formula  system  method  remark  Bader effective charge of the Ge being attacked [e]  net Bader charge on the departing S [e]
amorphous GeS2  reaction Ge-S + HF → Ge-F + H-S of one molecule with one Ge-S bond, at one 2.23 Å bond picked as typical, with the attacked Ge bonded to 4 S, and the leaving S to 2 Ge at an angle of 109° to the bond, before the molecule comes  r²SCAN+rVV10  a learned potential made the glass  1.39  -0.69